Simulation summary

AgCuCdSiSe4 [I-4, no. 82] | r2SCAN | Si 3p electron count per atom (filled states) 2.2 | Se 4p electron count per atom (filled states) 4.8 | barycentre of the filled part of the Se 4p band referenced to the valence band edge Ev -3.38 eV
Y6Si2PSe3 [C2/m, no. 12] | r2SCAN | unscreened Drude plasma energy 3.23 eV | minimum Drude plasma frequency over polarization directions 3.00 eV | lowest-energy plasmon 16.09 eV | interband absorption onset energy 0.56 eV | solar absorptivity of the opaque material 63 % | luminous transmittance of a 10 nm thick film 46 %
FeIrCuZn [I-4m2, no. 119] | r2SCAN | N(EF) with SOC 0.45 per eV per atom | cohesive energy Ec including the spin-orbit interaction 4.18 eV/atom
Fe2Sn(PO4)3 [R-3c, no. 167] | HSE06 | theoretical minimum direct energy gap 1.39 eV | theoretical band gap including spin-orbit coupling 1.18 eV
Na4PbCe3S8 [R-3m, no. 166] | r2SCAN | mean Na Bader volume 9.7 Å^3 | mean Pb Bader volume 23.9 Å^3 | mean Ce Bader volume 19.7 Å^3 | mean S Bader volume 33.9 Å^3
LaCrO4Cl [C2/m, no. 12] | r2SCAN | electron density-of-states effective mass 3.5 m0 | electron effective density of states (Nc) at 300 K 1.6e+20 cm^-3 | ΔE to next CB 0.04 eV | hole mass 1.9 m0 | effective hole mass for density of states calculations 10 m0 | valence band effective density of states Nv at 300 K 8.1e+20 cm^-3
YAlS3 [Pnma, no. 62] | r2SCAN | ΔE_hull 46 meV per atom | cohesive energy 5.11 eV/atom | ρ 3.66 g/cm³
MgCuAu2 [Fm-3m] | r2SCAN | Cu 3d electron count per atom (filled states) 9.8 | centre of gravity of the occupied Cu 3d states with respect to the Fermi energy -2.52 eV | Au 5d electron count per atom (filled states) 9.8 | centre of gravity of the occupied Au 5d states with respect to the Fermi energy -4.95 eV